Simulation summary

Task: estimate the PBEsol ΔSCF on r²SCAN+rVV10 geometries result for a surface O atom (bonded to H and Sn, and to Zn of the adsorbate; 0.1 Å above the adsorbate-free surface's top heavy atom) beside the adsorbed product of the step O-H* + ZnEt2 → O-ZnEt* + C2H6 on hydroxylated rutile SnO2(110) with 4.7 terminal and 4.7 bridging OH per nm² (adsorbed at a surface density of 0.78 × 10¹⁴ per cm²) (remark: its lab check passed, but had no case like this; the product may have lower forms).
Answer: core-level O 1s binding energy (from the vacuum level of the adsorbate-free surface, calibrated to one measured line) 537.49 eV and core-level O 1s binding-energy shift (relative to the substrate's own line) 1.54 eV

Q: What does RPBE on r²SCAN geometries give for Zr migration by the vacancy mechanism in Ru2Al3 (space group I4/mmm) (on Al's site, paired with a vacancy of Al) (remark: the same calculation in r2SCAN missed its lab check; a lower, disordered structure isn't counted; an upper bound)?
A: The activation energy of diffusion at a fixed vacancy concentration is 1.25 eV.

Q: What does r²SCAN+rVV10 give for the ligand transfer F* + PCl3 → Cl* + PFCl2, which hands Cl to a top Li atom (originally bonded to 5 F) on LiF(100) (1.18 nm² cell) (remark: the product has a lower form)?
A: The zero-point correction to the reaction energy (from the separated reactants to the separated products) is 0.04 eV.

Task: estimate the r²SCAN + harmonic transition-state theory result for a Ga dangling bond (backed by three N) near the interface of SiO2 on the polar faces of Al0.25Ga0.75N (0.6 Å into the Al0.25Ga0.75N from interface 1, the metal face, (0001), of Al0.25Ga0.75N against SiO2, total charge 0, reaction: among the atoms of Ga-H + HF, a step that breaks Ga-H and O-H and forms Al-F, Ga-O, Ga-O and H-H) (remark: one path at one site in one model; a more direct path may be much lower; may include a change elsewhere in the stack; more than one step, with one saddle converged; only H's modes are counted, with one too many at the saddle; no tunnelling; not checked against measurements).
Answer: kinetic isotope effect on the forward rate, hydrogen over deuterium (at 125 °C) 2.4, kinetic isotope effect on the forward rate, hydrogen over deuterium (at 400 °C) 1.6, kinetic isotope effect on the reverse rate, hydrogen over deuterium (at 125 °C) 1.7 and kinetic isotope effect on the reverse rate, hydrogen over deuterium (at 400 °C) 1.5

Q: What does rev-vdW-DF2 give for the reaction Si2Cl6* → SiCl2SiCl3* + Cl* on Ni/Si-terminated NiSi(111) precovered with 1.9 (EtCp) per nm² (1.54 nm² cell) (remark: the barrier may be too low, as DFT didn't follow the whole path)?
A: The Si-Cl distance in the transition state (breaking bond) is 2.52 Å, the magnitude of the transition state's imaginary frequency (rigid slab) is 139 cm-1, the net Bader charge on the adsorbate in the transition state is -0.72 e and the zero-point correction to the forward barrier is -0.05 eV.

Task: estimate the HSE06 ΔSCF on r²SCAN+rVV10 geometries result for a C atom (bonded to 3 H and N; one of 4 alike) of intact adsorbed W(NtBu)2(NMe2)2 on bare MgO(100) (coverage 0.57 per nm²) (remark: not checked against measurements).
Answer: core-level C 1s binding-energy shift (relative to C bonded to 3 H and N in gaseous W(NtBu)2(NMe2)2) -1.10 eV

Task: estimate the r²SCAN with HSE06 band edges result for an As dopant on an In site in ordered In0.5Al0.5P (space group P-4m2, #115) (remark: a charge may not be stable).
Answer: transition level above valence band (0/-1) 2.12 eV, transition level below conduction band (0/-1) 0.15 eV, transition level above valence band (-1/-2) 2.19 eV and transition level below conduction band (-1/-2) 0.07 eV

Task: estimate the HISS result for C_O near the a-Al2O3/bixbyite In2O3(001) interface (distance from interface 1 into the amorphous Al2O3: 0.4 Å) (remark: one site in one model; a metastable level in HSE06; the same calculation in HSE06 missed its lab check).
Answer: transition level above valence band of bixbyite In2O3 (-1/-2) 3.09 eV